Calculated properties

Q: What does DD-r²SCANH with spin-orbit coupling give for BaSiN2 (Cmce)?
A: The DD-r2SCANH minimum direct gap minus fundamental gap is 0.17 eV.

Task: estimate the r2SCAN result for a (001)-oriented surface of BaCu9Sn4 (I4/mcm).
Answer: r2SCAN E_ads(CO2, molecular) -0.30 eV

Q: What does r2SCAN give for K3Ca2RuO6 (C2/m)?
A: The max. atomic moment is 1.67 μB, the saturation magnetization is 0.00 T and the energy advantage of parallel spin alignment over the best alternative arrangement is -7 meV per magnetic atom.

Task: estimate the r²SCAN+rVV10 result for the (110) surface of SrAu2Bi4 (P42/mnm).
Answer: surface energy 0.44 J m⁻²

Task: estimate the r2SCAN result for the (10-12) surface of WGe2 (P6222).
Answer: surface energy 1.11 J m⁻²

Q: What does PBEsol give for B1 chromium monocarbide?
A: The density is 6.46 g cm⁻³, the ΔE vs. competing phases is 251 meV per atom and the N(EF) is 0.92 per eV per atom.

Task: estimate the PET-OMATPES, in a cluster expansion on structures that the potential relaxed and DFT didn't result for FeNi5Al2 (Pbam) (pair: Al Fe) (remark: or higher).
Answer: complete disordering temperature (MLIP-based cluster expansion) 4000 K

Task: estimate the HSE06 result for NaHf2N3 (Cmcm).
Answer: theoretical smallest direct gap 1.62 eV and bandgap calculated with spin–orbit coupling (SOC) 1.60 eV

Q: What does r²SCAN+rVV10 give for the (100) surface of Na3InBi2 (P21/c)?
A: The surface energy is 0.47 J m⁻².

Q: What does revTPSS give for WAl12 (Im-3)?
A: The mean atomic volume is 16.4 Å^3/atom.

Q: What does r2SCAN give for LuCoAl (Amm2)?
A: The density is 8.64 g cm⁻³, the ΔE vs. competing phases is 32 meV per atom, the cohesive energy Ec is 4.61 eV per atom and the N(EF) is 0.55 per eV per atom.

Q: What does HSE06 give for Ba5Yb8Zn4O21 (I4/m)?
A: The theoretical electronic band gap is 4.22 eV.

Task: estimate the the study of a defect (r²SCAN, against HSE06's band edges) result for Cu on Al's site in Al2CS (I-42d).
Answer: defect formation energy at mid-gap under the most favorable growth conditions 3.60 eV

Q: What does r²SCAN+rVV10 give for Cd2Pb2Sb3 (C2/m)?
A: The mean atomic volume is 29.9 Å^3/atom.

Q: What does r2SCAN give for EuPb (P4/mmm)?
A: The formation enthalpy is -0.71 eV per atom.

Task: estimate the r2SCAN result for SrCu2GeS4 (P3221).
Answer: static dielectric constant ε0 10.9

Q: What does PBE0 give for HgTi8Sn7F48 (Fm-3m)?
A: The density is 3.12 g cm⁻³ and the ΔE vs. competing phases is 27 meV per atom.

Task: estimate the r2SCAN result for NbPd2Pt (I4/mmm).
Answer: modulus of elasticity in shear 93 GPa and modulus of elasticity in tension 246 GPa

Q: What does an optimally tuned hybrid with spin-orbit coupling give for boron monoselenide (BSe) (R-3m)?
A: The theoretical electronic band gap is 2.80 eV.

Q: What does r2SCAN give for hexagonal antiperovskite Ba3SbN (P6_3/mmc)?
A: The modulus of elasticity in shear is 13 GPa and the modulus of elasticity in tension is 34 GPa.

Q: What does r2SCAN give for Zn3BeSe4 (P-43m)?
A: The mean atomic volume is 21.3 Å^3/atom.

Task: estimate the r²SCAN+rVV10 result for Th3P4-type La3Te4.
Answer: modulus of elasticity in shear 25 GPa and modulus of elasticity in tension 66 GPa

Q: What does HSE06, as a correction to r²SCAN+rVV10 give for a (001)-oriented surface of Ca4N2S (Pnma)?
A: The HSE06 ionization potential is 2.85 eV and the HSE06 electron affinity of the most stable surface is -0.16 eV.

Q: What does r²SCAN+rVV10 give for a (110)-oriented surface of Ag2CdGeTeS3 (Cm)?
A: The surface energy is 0.51 J m⁻².